{"formula": "IrPSe", "sg": "P21/c", "xc": "r²SCAN", "conduction-band effective mass [m0]": 0.79}
{"formula": "Cd4GeS6", "sg": "Cc", "xc": "r²SCAN", "conduction-band effective mass [m0]": 0.23}
{"formula": "KYSeS", "sg": "R3m", "xc": "r2SCAN+rVV10", "conduction-band effective mass [m0]": 0.56}
{"formula": "Tl2CrTi2S6", "sg": "P-1", "xc": "r²SCAN", "conduction-band effective mass [m0]": 1.70}
{"formula": "LuNiF6", "sg": "C2/m", "xc": "r2SCAN+U", "conduction-band effective mass [m0]": 1.90}
{"formula": "Mg30MnTiO32", "sg": "P4/mmm", "xc": "r2SCAN+U", "conduction-band effective mass [m0]": 0.37}
{"formula": "TlSbTeSe", "sg": "R3m", "xc": "r2SCAN+rVV10", "conduction-band effective mass [m0]": 0.12}
{"formula": "NaAtBr2", "sg": "R-3m", "xc": "r2SCAN+rVV10", "conduction-band effective mass [m0]": 0.43}
{"formula": "Cs2RbHgH5", "sg": "I4/mcm", "xc": "r²SCAN", "conduction-band effective mass [m0]": 0.52}
{"formula": "Fr2USe4", "sg": "I4/mmm", "xc": "r2SCAN+rVV10", "conduction-band effective mass [m0]": 2.70}
{"formula": "RbNbO(SO4)2", "sg": "Pnma", "xc": "r²SCAN", "conduction-band effective mass [m0]": 1.80}
{"formula": "Ce3CmV4O16", "sg": "C222", "xc": "r2SCAN+U", "conduction-band effective mass [m0]": 1.00}
{"formula": "RbTlCuBr6", "sg": "P1", "xc": "r2SCAN+rVV10", "conduction-band effective mass [m0]": 16.00}
{"formula": "C6H6BNO4", "sg": "P21/c", "xc": "r2SCAN+rVV10", "conduction-band effective mass [m0]": 7.90}
{"formula": "NiTc2O8", "sg": "P-3m1", "xc": "r2SCAN+U+rVV10", "conduction-band effective mass [m0]": 5.00}
{"formula": "Ag2AlTi2S6", "sg": "C2/m", "xc": "r²SCAN", "conduction-band effective mass [m0]": 1.20}